[r2SCAN+rVV10] InGaZnO4 in non-crystalline form, reaction Ga-O + H2O → Ga-OH + H-O of one molecule with one Ga-O bond, at the TS of a bond of 1.84 Å taken as typical, attacked Ga having 4 O neighbours, leaving O having 2 Ga and 1 Zn neighbours at 118° and 122° from the bond (remark: a learned potential made the glass; other bonds change too; the attacked bond doesn't fully break): partial-Hessian imaginary frequency (remaining host atoms fixed) = 608 1/cm, Ga(attacked)–O(leaving) distance = 1.91 Å, Ga(attacked)–O(molecule) distance = 2.56 Å, d(O_molecule–H_transferred) = 1.26 Å, distance of the transferred hydrogen atom from the leaving oxygen atom = 1.19 Å
[TASK] interstitial O near the interface of Al2O3 on GaN(0001), 5.1 Å into the amorphous Al2O3 from interface 2, the N face, (000-1), of GaN against Al2O3, bonded to 2 Al + 1 O at charge 0, bonded to 3 Al at charge -2 (remark: one site in one model; the same calculation in HSE06 missed its lab check): (0/-2) charge transition level above the VBM of GaN = 0.38 eV
[r²SCAN] 4H-SiC, barium-on-carbon substitution, 4H structure, defect on C_h with net charge +2 and 2 unpaired electrons: Ba displacement from the ideal lattice site = 0.03 Å
[ωB97M-V/C-PCM//B3LYP-D4] cleavage of the aluminum-nitrogen (Al-N) bond of the AlN model cluster AlF2(H2O)-NHAl(OH)2(H2O) by H2O2 in water, the O-O bond of H2O2 remaining whole, plus 3 explicit H2O, etchant conc. 1 M, route beginning with attachment of the incoming group to the metal (remark: this method missed its lab check; includes the metal's uptake of water; the metal may hold too few waters; forms with a further bridge, which can be much lower, were left out): G(reactant complex) − G(separated reactants) at 25 °C = -25.3 kJ mol⁻¹, first transition-state free energy referenced to the reactants at infinite separation (aluminum–oxygen bond formation, 25 °C) = 11.5 kJ mol⁻¹, Gibbs energy with respect to the infinitely separated reactants of the intermediate with the bond intact and a new group other than water coordinated to the metal at 25 °C = -20.4 kJ mol⁻¹, ΔG(TS2, Al–N cleavage + H transfer) vs. separated reactants at 25 °C = 37.3 kJ mol⁻¹, ΔG(separated reactants → product complex) at 25 °C = -62.9 kJ mol⁻¹
[HSE] AlN, sulfur-on-nitrogen substitution neighboring a titanium-on-aluminum substitution, charge +1, spin 1/2, about Cs symmetry, nucleus: Al with 4 N at 1.86 to 1.94 Å, 2.76 Å from the atom with the most spin, mean of 2 alike (remark: the sign means little, as η is near 1): aluminum-27 nuclear quadrupole coupling eQV_zz/h = -4.71 MHz, η_EFG = 0.90
[r2SCAN ΔSCF on r2SCAN+rVV10 geometries] adsorbate-free Ir (111) facet, B atom (bonded to 3 C, and to 3 Ir of the surface) of intact adsorbed BMe3, surface coverage 0.98 nm⁻² (remark: its lab check passed, but had no case like this; at best metastable, as a reacted form is lower): B 1s binding energy (referenced to the Fermi level, calibrated to one measured line) = 189.06 eV
[LAK on r2SCAN geometries] amorphous Ga-Zn-O with Ga:Zn = 1:5, Zn atom (bonded to 4 O at 1.88 to 2.10 Å), defect-free, melt-quenched sample 7 (remark: such values missed their lab check; a learned potential made the glass): ⁶⁷Zn quadrupolar coupling constant C_Q = -24.0 MHz
[r²SCAN] Ta2AlC in P63/mmc, B migration by the interstitial mechanism, at rest B takes a site of C and pushes that atom out (remark: not checked against measurements; the lowest interstitial has a host atom off its site, which may take a high barrier to reach; in the undisturbed crystal it would dissolve less, bind to vacancies more strongly and perhaps move faster; reaching this path from the most stable site may cost more): Em in the (001) plane (w/o ZPE) = 1.39 eV, energy barrier to diffusion parallel to the (001) plane including zero-point vibrational energy = 1.33 eV